First-principles data

A P-on-B substitution (P_{B}) in dicobalt boride (Co2B) [I4/mcm] (1 in every 8 substituted) was studied in r2SCAN+rVV10, where its density of states within about 0.4 eV of the Fermi level equals 0.704 states/eV per atom, its spin polarisation near the Fermi level equals -64.96 %, its net spin moment of the cell equals 20.41 μB and its largest spin moment on one atom equals 1.459 μB. Within r2SCAN, the (11-20) surface of CdPb2Se2Te [P-3m1] (slab thickness = 8.6 Å) is found to have an ionization energy of 5.1 eV. Within PBEsol, a (100)-oriented film of IrLa3 (~11 Å thick, outermost La replaced by Pr) is found to have a magnetic moment of 0.2 μB per atom. A (001)-oriented film of yttria (Y2O3) (~13 Å thick, outermost Y replaced by Sc) was studied in LDA, where its electron affinity equals 2.5 eV.